DFT results

LAK on r²SCAN geometries gives an O atom (bonded to 2 Ga and 1 Zn; 3.13 Å from the defect) at an O vacancy (charge +2; the missing O was bonded to 2 In, 1 Ga and 1 Zn; nearest metals In at 2.3 Å, Zn at 2.5 Å, In at 3.0 Å, Ga at 3.3 Å and Ga at 3.4 Å) in amorphous InGaZnO4 (cooled at 270 K/ps) (remark: such values missed their lab check; a learned potential made the glass; includes a lasting rearrangement of the glass) an oxygen-17 quadrupolar coupling C_Q of 4.64 MHz.